Q: What does PBEsol ΔSCF on r2SCAN geometries give for the Al(Hf)–N(O) center in monoclinic hafnium oxide (charge +2, on the O site with 3 Hf at 2.04 to 2.14 Å, atom: Al with 4 O at 1.82 to 1.90 Å and 1 N at 1.89 Å, part of the defect) (remark: such values missed their lab check, which had only other elements)?
A: The core-level Al 2p binding-energy shift (relative to Al on Hf's site at charge -1) is 0.07 eV.